crystal; space group; functional; result
Pt5B2; #15; r2SCAN; "colour CIELAB (L*) 79; colour CIELAB (a*) 1; colour CIELAB (b*) 7; colour CIELAB (C*) 7"
GaTeI; #31; r2SCAN+rVV10; "nearest neighbours (Ga–I) 2.53 Å; nearest neighbours (Ga–Te) 2.63 Å"
La2Cu2AsO2S; #99; r2SCAN; "plasma frequency 2.53 eV; rms Fermi velocity 4.71 ×10⁵ m/s; resistivity times mean free path 36.6 ×10⁻¹⁶ Ω m²; lowest plasma frequency 0.31 eV; highest plasma frequency 3.09 eV; resistivity times mean free path along best axis 24.6 ×10⁻¹⁶ Ω m²"
Au13Si2; #2; r2SCAN; resistivity times mean free path along worst axis 17.6 ×10⁻¹⁶ Ω m²